Calculated properties

[r²SCAN] monoclinic Hf2Zr2Pd (C2/m, #12): C44 = 47.8 GPa, C55 = 34.0 GPa, C66 = 54.8 GPa, C15 = 27.1 GPa, C25 = 0.0 GPa, C35 = -21.3 GPa